First-principles data

Task: estimate the r²SCAN+rVV10 result for BaAu2SiS4 (space group I222, no. 23).
Answer: energy separation ΔE to the next valence band 1.10 eV

Q: What does r2SCAN give for Zn2GeF6 (space group P-31m)?
A: The energy separation ΔE to the next valence band is 1.64 eV.

Q: What does r²SCAN+rVV10 give for Rb2MgZnP2 (space group Ibam, no. 72)?
A: The energy separation ΔE to the next valence band is 0.00 eV.

Q: What does r2SCAN give for Cd6SnO8 (space group Fm-3m)?
A: The energy separation ΔE to the next valence band is 0.00 eV.

Q: What does r²SCAN+rVV10 give for chloroaniline (C6H6ClN) (space group P21/c, no. 14)?
A: The energy separation ΔE to the next valence band is 0.00 eV.

Q: What does r²SCAN+rVV10 give for C13H14O3S (space group P-1)?
A: The energy separation ΔE to the next valence band is 0.06 eV.

Q: What does r2SCAN give for InTa(PO4)2(SO4) (space group Cc)?
A: The energy separation ΔE to the next valence band is 0.00 eV.

Q: What does r2SCAN give for K3NaRe2O9 (space group P63/mmc, no. 194)?
A: The energy separation ΔE to the next valence band is 0.00 eV.